PET-MAD-S 1.6 (machine-learned potential) predicts that a (112̄0) slab of KLaS₂ (potassium lanthanum sulfide) (R3̄m) (6.4 Å film) has a surface formation energy of 0.83 J/m².
HSE06 hybrid DFT gives Ba₂FeNbO₆ (barium iron niobate) (P4/mmm) (remark: not the ground state) a DOS within ~0.4 eV of EF of 0.019 states/eV per atom and a maximum local spin moment of 4.160 Bohr magnetons.
r2SCAN meta-GGA gives a neutral N vacancy in Sc4Ga2CN (P-3m1) (32-atom cell, from the pure elements) an energy of formation of 4.79 eV.
HSE06 hybrid DFT predicts that MgZnS2 (Pmn21) has a calculated largest Eg near the Fermi energy of 3.930 eV and a calculated energy gap between occupied and unoccupied states of 3.930 eV.